CsLuS2 (space group P6_3/mmc) / r2SCAN / volume 27.8 Å³ per atom
AgHf4N3 (space group R-3m) / r2SCAN / volume 13.8 Å³ per atom